Computed values

Sc3NiSi3 [C2/m], temperature: 300 by PET-MAD, anharmonic (SCPH), on a structure that the potential relaxed and DFT didn't -> lowest static phonon frequency in the supercell at 300 K (SCPH, machine-learned potential) 60 1/cm, static frequency of the softest cell-doubling mode at 300 K (SCPH, machine-learned potential) 68 1/cm, anharmonicity measure σ including zero-point motion at 300 K from SCPH with a machine-learned potential 0.19, vibrational free energy at 300 K from SCPH with a machine-learned potential 8.5 meV/atom, dynamical stabilization temperature (SCPH, machine-learned potential) 0.0 K, anharmonicity score at 300 K for classical nuclei from SCPH with an ML potential 0.19
CsSbAsS4 [P-1] by r2SCAN+rVV10 -> minimum optical phonon frequency at q = 0 40 1/cm, highest phonon frequency at Γ with the non-analytical term correction 465 1/cm, mean polar phonon frequency 78 1/cm
ZnNi6Pr12 [Im-3] by DFT-r2SCAN -> ΔE_f -0.19 eV per atom
ZnCo4Mg [F-43m] by DFT-r2SCAN -> K_0 141 GPa
TiMgN2 [R-3m] by DFT-HSE06 -> theoretical E_gap 1.28 eV
Sc2Al [P63/mmc], (21-30) surface by DFT-r2SCAN -> WF 3.67 eV
ZnAg2SiS4 [Pc] by DFT-HSE06 (remark: without LO-TO splitting) -> maximum zone-center phonon frequency (no LO-TO splitting) 525 1/cm
SnGa2ZnP4 [I-42m] by DFT-HSE06 -> smallest vertical energy difference, up to 5 eV, between the electron band and the next band near the conduction band edge in HSE06 0.03 eV